Computed values

Pb_{Ga} (site 2 of 3) in In3Ga3S2Te4 [Cm, no. 8] (1 out of 9) was studied in rVV10, where its calculated widest DOS gap near the Fermi level E_F equals 0.467 eV and its calculated ε(lowest unoccupied) − ε(highest occupied) equals 0.000 eV.

Within HSE06, Ga3Al3N5P [Pm, no. 6] is found to have a calculated widest DOS gap near the Fermi level E_F of 0.610 eV and a calculated ε(lowest unoccupied) − ε(highest occupied) of 0.610 eV.

Within DSH, As_{N} in MoN2 [P-6m2, no. 187] (1 out of 36) is found to have a calculated widest DOS gap near the Fermi level E_F of 1.134 eV and a calculated ε(lowest unoccupied) − ε(highest occupied) of 1.134 eV.

Cl substituting for Se (next to 4 Zn) in CdZn2Se2Te [Cm] (1 in 12) was studied in HSE06, where its calculated widest DOS gap near the Fermi level E_F equals 1.676 eV and its calculated ε(lowest unoccupied) − ε(highest occupied) equals 0.000 eV.

Within DD-r2SCANH, P_{S} in LuSBr [Pmmn, no. 59] (1 out of 8) (remark: doubtful) is found to have a calculated widest DOS gap near the Fermi level E_F of 2.176 eV.

BeAg2GeSe4 [I-4] was studied in HSE06, where its calculated widest DOS gap near the Fermi level E_F equals 1.730 eV and its calculated ε(lowest unoccupied) − ε(highest occupied) equals 1.730 eV.

Within r2SCAN, W_{Ge} in quartz-type GeO2 (1 out of 9) is found to have a calculated widest DOS gap near the Fermi level E_F of 3.551 eV and a calculated ε(lowest unoccupied) − ε(highest occupied) of 0.218 eV. Experiment gives undoped GeO2 (hexagonal, quartz type, P3121) a band gap of 6.6 eV.

Within HSE06, rhenium replacing tin in tin disulfide [No. 141] (1 out of 8) is found to have a calculated widest DOS gap near the Fermi level E_F of 1.163 eV, a calculated ε(lowest unoccupied) − ε(highest occupied) of 1.163 eV, a net spin magnetisation per cell of 3 Bohr magnetons and a maximum local spin moment of 1.958 Bohr magnetons. Measurements on undoped SnS2 (2H, P-3m1) find a band gap of 2.2 eV (indirect).